Rb2Cu9CdV6O26 (space group Pm) by r2SCAN+U => mean atomic volume 12.4 Å³ per atom
hexagonal LaCuSi (space group P6_3/mmc) by DFT-PBEsol => e-ph-limited resistivity at room temperature, minimised over current direction 36.49 uOhm cm, ρ_max/ρ_min over crystal directions 3.91, Ziman resistivity ρ_e-ph at T = 77 K 7.93 uOhm cm, temperature coefficient of the phonon-limited resistivity at room temperature 0.362 % per K, Drude transport lifetime τ_tr at room temperature 15.9 fs, plasma frequency (PBEsol) 2.52 eV